| formula | symmetry | case | theory | remark | work function Φ [eV] | lab value |
|---|---|---|---|---|---|---|
| CoNi2Si6 (1 0 0) surface | Immm | 7.5 Å film | DFT-LDA | - | 5.14 | - |
| CaPd2P2 (1 0 0) surface | I4/mmm | 6.2 Å film | r2SCAN+rVV10 | - | 4.11 | - |
| CrGeTe2 | Pnnm | (100) surface, 13.6 Å film | DFT-LDA | - | 4.60 | - |
| FeNiGeSi | P21 | (100) surface, 13.6 Å film | GGA-PBE | doubtful | 4.47 | - |
| hcp lanthanum (10-10) surface | P63/mmc | 12.7 Å film | r²SCAN | - | 3.03 | La (α, hexagonal, P63/mmc): work function 3.5 eV |
| osbornite (titanium nitride) | - | (0 0 1) face, 18.9 Å film | GGA-PBE | - | 2.73 | TiN (Fm-3m): work function 3.74 eV (approximate value) |
| Mg | Fm-3m | (311) surface, 8.1 Å film | PBEsol+D3(BJ) | - | 3.67 | Mg (P63/mmc): work function 3.64 eV (average of many determinations) |
| ZrTiSe4 | P2/m | 2D form, 2 layers | DFT-LDA | - | 5.63 | - |